Calculated properties

| crystal | space group | system | method | remark | result | experimental value |
|---|---|---|---|---|---|---|
| CaLi2GeO4 | I-42m | - | DFT (PBE) | doubtful | hole effective mass mh* harmonically averaged over directions 2.888 m_0 | - |
| MgO | P6_3/mmc | - | DFT (PBEsol) | - | crystallographic density Dx 1.867 g/cm3; average nearest-neighbour interatomic distance 1.894 Å; a 3.280 Å; minimum pair distance r_min around Mg sites 1.894 Å | MgO (Fm-3m): density 3.58 g/cm³ (Irtran 5) |
| Sn3Ge5 | P3m1 | at 2 gigapascals | DFT (PBE) | without LO-TO splitting | highest phonon wavenumber at q = 0 (without LO–TO splitting) 269 1/cm | - |
| monoclinic Gd2O3 | - | biaxially strained by -2.4% in the (001) plane | CHGNet 0.3.0 (machine-learned potential) | - | ΔE vs. the undeformed cell 12.12 meV atom⁻¹; average in-plane stress (σxx + σyy)/2 (tensile > 0) -5.555 GPa | - |
| AlInYN3 | P4mm | at 3 gigapascals | MACE-MPA-0 (machine-learned potential) | - | mean atomic volume 12 A^3/atom | - |
| SbNb2VO10 | Pm | - | revTPSS | doubtful: it includes the strain energy of another functional's geometry | enthalpy of formation -2.0 eV per atom | - |
| SbAlNP | R3m | fixed GaAlNP cell | DFT (PBE) | - | average nearest-neighbour interatomic distance 2.037 Å; avg. NN distance at the Sb site (4 neighbors) 2.212 Å | - |
| TiWZr2Si4 | Pm | uniaxially strained by -1.6% along [100] | SevenNet-l3i5 (machine-learned potential) | - | mean atomic volume 16 A^3/atom | - |
| Ti2HfSe6 | - | atomically thin sheet, in-plane uniaxial ε = +1.2%, ⊥ shortest lattice translation | DFT (PBEsol) | - | average nearest-neighbour interatomic distance 2.561 Å; thickness d from the bottommost to the topmost atom 3.110 Å; d_min(Hf–first shell) 2.628 Å; longest Hf bond length in the first coordination shell 2.637 Å; transverse in-plane strain ε_trans -0.310 % | - |
| ReWS4 | - | atomically thin sheet | DFT (PBEsol) | - | enthalpy of formation -0.6 eV per atom | - |
| perovskite FeKF3 | - | - | PW91 | not the ground state | maximum atom-resolved spin moment 3.474 μB | ordered moment 4.4 μB (perovskite, for Fe, neutron diffraction) |
| TaTi2VSi4 | Pmm2 | - | DFT (PBEsol) | - | mean atomic volume 14 A^3/atom | - |